Computed values

- Pb2Ca2Sb2Se (I4/mmm): hybrid DFT (HSE06) volumetric mass density 5.708 g/cm^3, mean nearest-neighbor separation 2.870 Å, lattice parameter along the a axis 5.293 Å, unit cell dimension c 16.97 Å, mean radius of the first coordination shell around the lead site 3.038 Å
- Ti3Sb (Pm-3n), -2.4% biaxial strain in the (001) plane: DFT (r2SCAN) volumetric mass density 6.441 g/cm^3, mean nearest-neighbor separation 2.625 Å, shortest Ti–neighbor distance in the first coordination shell 2.501 Å, longest Ti–neighbour distance in the first coordination sphere 3.217 Å, strain component in the direction normal to (001) 1.738 %